Calculated properties

A C atom (bonded to H and 2 C, and to Si of the surface; one of 2 alike) of intact adsorbed pyridine on pristine β-Si3N4(0001) (coverage 0.67 × 10¹⁴ cm⁻²) was studied in r2SCAN ΔSCF on r2SCAN+rVV10 geometries (remark: not checked against measurements; the surface is metastable, as it has a lower form), where its core-level C 1s binding-energy shift (relative to C bonded to H and 2 C in gaseous pyridine, the lower in binding energy of 2 such) equals -1.13 eV, its initial-state part of the C 1s shift (relative to C bonded to H and 2 C in gaseous pyridine, the lower in binding energy of 2 such) equals 0.36 eV and its final-state (screening) part of the C 1s shift (relative to C bonded to H and 2 C in gaseous pyridine, the lower in binding energy of 2 such) equals -1.49 eV. Within r2SCAN ΔSCF on r2SCAN+rVV10 geometries, a C atom (bonded to 3 H and C; one of 4 alike) of intact adsorbed Hf(NEtMe)4 on adsorbate-free Al (111) facet (coverage 0.69 × 10¹⁴ cm⁻²) (remark: not checked against measurements; the hole is probably overscreened in this small cell; a charge-transfer final state, so the main line may lie higher) is found to have a core-level C 1s binding-energy shift (relative to C bonded to 3 H and C in gaseous Hf(NEtMe)4, after adding the adsorbate-free surface's work function) of -0.43 eV and a final-state (screening) part of the C 1s shift (relative to C bonded to 3 H and C in gaseous Hf(NEtMe)4, after adding the adsorbate-free surface's work function) of -1.49 eV. Within r2SCAN ΔSCF on r2SCAN+rVV10 geometries, a C atom (bonded to 3 H and Ga; C-Ga 1.94 Å) of intact adsorbed GaMe3 on amorphous HfO2 bearing 6.7 fluorine atoms per square nanometer (coverage 0.84 × 10¹⁴ cm⁻²) (remark: not checked against measurements; one small patch, and a learned potential made the glass; the surface is metastable, as it has a lower form) is found to have a C 1s binding energy shift with respect to C bound to 3 H and one Ga in gaseous trimethylgallium of -0.81 eV, an initial-state C 1s core-level binding-energy shift (reference: C bonded to 3 H and Ga in gaseous GaMe3) of 0.34 eV and a ΔE_FS for C 1s relative to C bonded to 3 H and Ga in gaseous GaMe3 of -1.15 eV. A C atom (in C6H14NSi; bonded to 3 H and C; one of 4 alike) of reacted SiH3(NiPr2) (split into C6H14NSi (on O and Ru) and 3 × H (on Ru)) on Ru(0001), with a quarter layer of O in hcp hollows (2×2) (coverage 0.99 per nm²) was studied in PBEsol ΔSCF on r2SCAN+rVV10 geometries (remark: not checked against measurements; other products may be lower; the hole is probably overscreened in this small cell), where its vacuum-referenced C 1s binding-energy shift (work function of the adsorbate-free surface added) vs. gas-phase SiH3(NiPr2) (C bonded to 3 H and C) equals -0.56 eV. A C atom (bonded to 3 H and C; 1.9 Å above the adsorbate-free surface's top heavy atom; one of 2 alike) of intact adsorbed AlEt3 on bare m-ZrO2(-111) surface (coverage 0.75 × 10¹⁴ cm⁻²) was studied in HSE06 ΔSCF on r2SCAN+rVV10 geometries (remark: not checked against measurements), where its shift in carbon 1s binding energy from that of carbon bonded to 3 H and one C in the gas-phase AlEt3 monomer equals -0.72 eV. A C atom (bonded to 2 H, C and Ru) of intact adsorbed RuCpEt(CO)2 on bare TiN(100) surface (coverage 0.86 × 10¹⁴ cm⁻²) was studied in PBEsol ΔSCF on r2SCAN+rVV10 geometries (remark: not checked against measurements), where its core-level C 1s binding-energy shift (relative to C bonded to 2 H, C and Ru in gaseous RuCpEt(CO)2, after adding the adsorbate-free surface's work function) equals -2.10 eV. Within HSE06 ΔSCF on r2SCAN+rVV10 geometries, a C atom (in C2H6N; bonded to 3 H and N; C-N 1.47 Å) of the adsorbed product of the step Hf(NMe2)4 → Hf(NMe2)3* + NMe2* on bare AlN(10-10) surface (coverage 1.08 × 10¹⁴ cm⁻²) (remark: not checked against measurements; the product may have lower forms) is found to have a core-level C 1s binding-energy shift relative to C bonded to 3 H and N in gaseous Hf(NMe2)4, a mean over 8 such atoms of -1.00 eV. Within HSE06 ΔSCF on r2SCAN+rVV10 geometries, a C atom (bonded to 3 H and N; one of 6 alike) of intact adsorbed HfCp(NMe2)3 on bare (100)-oriented germanium surface with asymmetric dimers in a primitive (2×2) pattern (coverage 0.78 × 10¹⁴ cm⁻²) (remark: not checked against measurements; partly dissociated, with a bond stretched by over 18%) is found to have a ΔBE(C 1s) vs. C bonded to 3 H and 1 N in HfCp(NMe2)3(g) of -0.24 eV. A C atom (in C3H9OSi; bonded to 3 H and Si; one of 2 alike) of the adsorbed product of the step O-H* + SiMe3(OMe) → O-SiMe2(OMe)* + CH4 on amorphous SiO2 with 4.1 OH groups/nm² (coverage 0.69 × 10¹⁴ cm⁻²) was studied in HSE06 ΔSCF on r2SCAN+rVV10 geometries (remark: not checked against measurements; one small patch, and a learned potential made the glass; the surface is metastable, as it has a lower form; the product may have lower forms), where its carbon 1s core-level binding-energy shift relative to C bonded to 3 H and Si in gaseous Si(CH3)3OCH3 equals 0.09 eV. Within HSE06 ΔSCF on r2SCAN+rVV10 geometries, a C atom (in CH4InO; bonded to 3 H and In) of the adsorbed product of the step O-InMe2* + H2O → O-InMe(OH)* + CH4 (earlier: InMe3 binds at O-H and loses Me as CH4) on rutile SnO2(110) bearing terminal and bridging OH at 4.7 and 4.7 nm⁻² respectively (coverage 0.78 × 10¹⁴ cm⁻²) (remark: not checked against measurements; the product may have lower forms) is found to have a C 1s BE shift relative to C coordinated to 3 H and one In in trimethylindium (TMI) vapor of 0.52 eV. A C atom (in C2H5S; bonded to 2 H, C and S) of reacted EtSH (split into C2H5S (on W) and H (on W)) on half-monolayer (2×1) phase of O in triply coordinated sites on W(110) (coverage 0.88 × 10¹⁴ cm⁻²) was studied in r2SCAN ΔSCF on r2SCAN+rVV10 geometries (remark: not checked against measurements; other products may be lower), where its core-level C 1s binding-energy shift (relative to C bonded to 2 H, C and S in gaseous EtSH, after adding the adsorbate-free surface's work function) equals -1.74 eV, its initial-state part of the C 1s shift (relative to C bonded to 2 H, C and S in gaseous EtSH, after adding the adsorbate-free surface's work function) equals 1.25 eV and its final-state (screening) part of the C 1s shift (relative to C bonded to 2 H, C and S in gaseous EtSH, after adding the adsorbate-free surface's work function) equals -2.99 eV. Within r2SCAN ΔSCF on r2SCAN+rVV10 geometries, a C atom (in C3H9Si; bonded to 3 H and Si; one of 3 alike) of reacted SiMe3Cl (split into C3H9Si (on O) and Cl (on Ga)) on hydroxylated β-Ga2O3(010), with 5.8 terminal OH and 5.8 bridging OH per nm² (coverage 0.73 per nm²) (remark: not checked against measurements; other products may be lower) is found to have a C 1s photoelectron line shift in binding energy, with C coordinated to 3 H and one Si in TMCS vapor set to zero of -0.76 eV, an initial-state effect on the C 1s CLBE shift, referenced to C bonded to 3 H and Si in SiMe3Cl vapor of 0.07 eV and a ΔE_FS(C 1s) relative to C bonded to 3 H and Si in gaseous SiMe3Cl of -0.83 eV.